Computed values

DFT (r2SCAN) predicts that the (001) surface of AlN in Fm-3m (10.1 Å film) has an avg. NN distance r$_{NN}$ of 2.006 Å, a film thickness measured between the outermost atomic centers of 8.146 Å and a minimum interatomic distance of 1.989 Å.
DFT (PBEsol) predicts that the (001) facet of cotunnite-type calcium difluoride (13.9 Å film) has an avg. NN distance r$_{NN}$ of 2.264 Å, a film thickness measured between the outermost atomic centers of 12.82 Å and a minimum interatomic distance of 2.209 Å.
DFT (PBEsol) predicts that the (010) surface of PtPdGeSi in P21/m (7.2 Å film) has an avg. NN distance r$_{NN}$ of 2.406 Å, a film thickness measured between the outermost atomic centers of 5.686 Å and a minimum interatomic distance of 2.362 Å.
PBE+D3(BJ) gives a freestanding sheet of CuSnO$_{2}$ in P4mm (2 layers) an avg. NN distance r$_{NN}$ of 2.025 Å, a separation of the outermost nuclei along the surface normal of 5.912 Å and an average layer spacing d$_{avg}$ of 4.349 Å.
DFT (PBEsol) gives the (100) facet of ordered Zr$_{0.5}$Ti$_{0.5}$Si in Pmn2$_{1}$ (3.7 Å film) an avg. NN distance r$_{NN}$ of 2.507 Å, a film thickness measured between the outermost atomic centers of 2.090 Å and a minimum interatomic distance of 2.395 Å.
PBE+D3(BJ) gives a freestanding sheet of SnO (tin(II) oxide) in Pmn2$_{1}$ (3 layers) an avg. NN distance r$_{NN}$ of 2.153 Å, a separation of the outermost nuclei along the surface normal of 14.21 Å and an average layer spacing d$_{avg}$ of 5.759 Å.
DFT (LDA) gives the (110) surface of zinc-blende InSb in F-43m (13.7 Å film) an avg. NN distance r$_{NN}$ of 2.783 Å, a film thickness measured between the outermost atomic centers of 11.99 Å and a minimum interatomic distance of 2.769 Å.
DFT (PBE) gives the (100) facet of PtCu$_{2}$ in C2/m (11.9 Å film) an avg. NN distance r$_{NN}$ of 2.576 Å, a film thickness measured between the outermost atomic centers of 10.44 Å and a minimum interatomic distance of 2.541 Å.
DFT (PBE) predicts that the (100) facet of LiAgF$_{2}$ in Pmn2$_{1}$ (4.7 Å film) has an avg. NN distance r$_{NN}$ of 1.950 Å, a film thickness measured between the outermost atomic centers of 3.345 Å and a minimum interatomic distance of 1.808 Å.
DFT (PBE) predicts that a (110) slab of RuNi (about 9 Å thick ({100} on the underlying cubic axes), with Al for the outermost Ru) has an avg. NN distance r$_{NN}$ of 2.548 Å, a separation of the outermost nuclei along the surface normal of 7.276 Å and a first-neighbor distance from a substitutional site to the film's host atoms of 2.584 Å.
DFT (PBEsol) gives the (11-20) facet of GeS (germanium(II) sulfide) in R3m (5.6 Å film) an avg. NN distance r$_{NN}$ of 2.335 Å, a film thickness measured between the outermost atomic centers of 3.551 Å and a minimum interatomic distance of 2.209 Å.
DFT (PBE) predicts that the (100) surface of LiLaTiO4 in P4/nmm (5.6 Å film) has an avg. NN distance r$_{NN}$ of 2.000 Å, a film thickness measured between the outermost atomic centers of 4.385 Å and a minimum interatomic distance of 1.760 Å.